Computed values

rev-vdW-DF2 gives Ni_5 cluster on the clean GaN(10$\bar{1}$0) surface (putative global minimum, unreacted with the surface) (remark: the same calculation in r2SCAN+rVV10 missed its lab check; the program warned about an electronic state) a cohesive energy per atom of the adsorbed cluster, including its bonding to the surface, vs. free atoms (positive = bound) of 3.78 eV.

rev-vdW-DF2 gives a 3-atom Ni cluster on bare α-Al2O3(0001) (lowest form found, unreacted with the surface) (remark: the same calculation in r2SCAN+rVV10 missed its lab check; the program warned about an electronic state; the flat form isn't level) a cohesive energy per atom of the adsorbed cluster, including its bonding to the surface, vs. free atoms (positive = bound) of 2.94 eV.

PBEsol predicts that a supported Pt6 cluster on the bare (10$\bar{1}$0) facet of ZnO in the wurtzite (B4) structure (putative global minimum, unreacted with the surface) (remark: the same calculation in r2SCAN+rVV10 missed its lab check; rests on an intact structure that is metastable against reacting with the surface; the program warned about an electronic state) has a cohesive energy per atom of the adsorbed cluster, including its bonding to the surface, vs. free atoms (positive = bound) of 4.81 eV.

rev-vdW-DF2 predicts that a 5-atom Ni cluster on bare AlN(10-10) (lowest form found, unreacted with the surface) (remark: the same calculation in r2SCAN+rVV10 missed its lab check; the program warned about an electronic state) has a cohesive energy per atom of the adsorbed cluster, including its bonding to the surface, vs. free atoms (positive = bound) of 3.81 eV.

rev-vdW-DF2 gives a 3-atom Pt cluster on graphene (lowest form found, unreacted with the surface) (remark: the same calculation in r2SCAN+rVV10 missed its lab check; the program warned about an electronic state) a cohesive energy per atom of the adsorbed cluster, including its bonding to the surface, vs. free atoms (positive = bound) of 3.13 eV.

HSE06+D3(BJ)//r2SCAN+rVV10 predicts that a 6-atom Ag cluster on the bare, p(2×2)-reconstructed Ge(100) surface with buckled dimers (putative global minimum, unreacted with the surface) (remark: the same calculation in r2SCAN+rVV10 missed its lab check; the program warned about an electronic state) has a cohesive energy per atom of the adsorbed cluster, including its bonding to the surface, vs. free atoms (positive = bound) of 2.51 eV and a fragmentation energy, N → 4 + 2 atoms, both fragments adsorbed of 0.31 eV.

HSE06+D3(BJ)//r2SCAN+rVV10 predicts that a Ru cluster of 6 atoms on the Si(111) surface, each top Si site bearing a single CH$_3$ (putative global minimum, unreacted with the surface) (remark: the same calculation in r2SCAN+rVV10 missed its lab check; the program warned about an electronic state) has a cohesive energy per atom of the adsorbed cluster, including its bonding to the surface, vs. free atoms (positive = bound) of 2.79 eV.

PBEsol predicts that a 4-atom Pt cluster on monolayer h-BN (lowest form found, unreacted with the surface) (remark: the same calculation in r2SCAN+rVV10 missed its lab check; a much lower form may have been missed; the program warned about an electronic state) has a cohesive energy per atom of the adsorbed cluster, including its bonding to the surface, vs. free atoms (positive = bound) of 3.79 eV.

HSE06+D3(BJ)//r2SCAN+rVV10 gives a supported Co2 cluster on CH$_3$-modified SiO$_2$(101) (α-cristobalite phase, Si-CH$_3$ density 4.9 nm⁻²) (putative global minimum, unreacted with the surface) (remark: the same calculation in r2SCAN+rVV10 missed its lab check; rests on an intact structure that is metastable against reacting with the surface) a cohesive energy per atom of the adsorbed cluster, including its bonding to the surface, vs. free atoms (positive = bound) of 1.03 eV.

rev-vdW-DF2 gives 3-atom Pt cluster on a free-standing MoS$_2$ monolayer with 1/16 of the top-layer S atoms removed (putative global minimum, unreacted with the surface) (remark: the same calculation in r2SCAN+rVV10 missed its lab check; the program warned about an electronic state) a cohesive energy per atom of the adsorbed cluster, including its bonding to the surface, vs. free atoms (positive = bound) of 4.52 eV.

PBEsol gives Pt_2 cluster on the clean TaC(100) surface (putative global minimum, unreacted with the surface) (remark: the same calculation in r2SCAN+rVV10 missed its lab check; the program warned about an electronic state) a cohesive energy per atom of the adsorbed cluster, including its bonding to the surface, vs. free atoms (positive = bound) of 5.78 eV.

PBEsol gives 2-atom Pt cluster on the Cu(111) surface (putative global minimum, unreacted with the surface) (remark: the same calculation in r2SCAN+rVV10 missed its lab check; the program warned about an electronic state) a cohesive energy per atom of the adsorbed cluster, including its bonding to the surface, vs. free atoms (positive = bound) of 5.19 eV.

PBEsol predicts that Sn_4 on TiN(111) whose next N layer is fully replaced by NH (putative global minimum, unreacted with the surface) (remark: the same calculation in r2SCAN+rVV10 missed its lab check; the program warned about an electronic state; an idealized termination) has a cohesive energy per atom of the adsorbed cluster, including its bonding to the surface, vs. free atoms (positive = bound) of 2.72 eV.

PBEsol gives a cluster of 3 Sn atoms on Ru(0001) precovered with 0.25 ML of O at hcp sites in a (2×2) pattern (putative global minimum, unreacted with the surface) (remark: the same calculation in r2SCAN+rVV10 missed its lab check; the program warned about an electronic state) a cohesive energy per atom of the adsorbed cluster, including its bonding to the surface, vs. free atoms (positive = bound) of 4.51 eV.

r2SCAN+rVV10 gives a 5-atom Co cluster on bare monoclinic HfO2(-111) (lowest form found, unreacted with the surface) (remark: this method missed its lab check) a cohesive energy per atom of the adsorbed cluster, including its bonding to the surface, vs. free atoms (positive = bound) of 3.18 eV and a fragmentation energy, N → 3 + 2 atoms, both fragments adsorbed of 1.49 eV.

PBEsol predicts that a 3-atom Sn cluster on bare Ta-terminated θ-TaN(0001) (putative global minimum, unreacted with the surface) (remark: the same calculation in r2SCAN+rVV10 missed its lab check; the program warned about an electronic state) has a cohesive energy per atom of the adsorbed cluster, including its bonding to the surface, vs. free atoms (positive = bound) of 5.02 eV.